Calculated properties

Q: What does r2SCAN+rVV10 give for MoO2Cl2·H2O (Pmn21, #31)?
A: The 4d orbital population per Mo atom (occupied states) is 3.5, the normalized first moment of the occupied Mo 4d projected density of states about the VBM is -3.59 eV, the 2p orbital population per O atom (occupied states) is 4.7, the normalized first moment of the occupied O 2p projected density of states about the VBM is -2.82 eV, the 1s orbital population per H atom (occupied states) is 0.3 and the normalized first moment of the occupied H 1s projected density of states about the VBM is -6.63 eV.

Q: What does r2SCAN give for Ra2PaF11 (Ibam, #72)?
A: The 6d orbital population per Pa atom (occupied states) is 1.3, the normalized first moment of the occupied Pa 6d projected density of states about the VBM is -2.43 eV, the 5f orbital population per Pa atom (occupied states) is 1.3, the normalized first moment of the occupied Pa 5f projected density of states about the VBM is -1.51 eV, the 2p orbital population per F atom (occupied states) is 5.5 and the normalized first moment of the occupied F 2p projected density of states about the VBM is -1.38 eV.

Q: What does r2SCAN give for Fr2TlNbO4 (I-4, #82)?
A: The 2p orbital population per O atom (occupied states) is 4.9 and the normalized first moment of the occupied O 2p projected density of states about the VBM is -1.81 eV.

Task: estimate the r2SCAN result for TaRu2Be (Fm-3m, #225).
Answer: 5d orbital population per Ta atom (occupied states) 3.7, centre of gravity of the occupied Ta 5d states with respect to the Fermi energy -2.99 eV, 4d orbital population per Ru atom (occupied states) 7.3 and centre of gravity of the occupied Ru 4d states with respect to the Fermi energy -2.40 eV